Calculated properties

Within rVV10, a neutral Nb vacancy (site 1 of 2) in SnHfNb2S8 [P2/m] (24-atom cell, from the pure elements) (remark: doubtful: the cell, or its vacuum, may be too small for this result) is found to have a formation energy of 4.42 eV.

A neutral O vacancy in PbPdO2 [Imma] (32-atom cell, from the pure elements) was studied in r2SCAN+rVV10, where its formation energy equals 3.05 eV.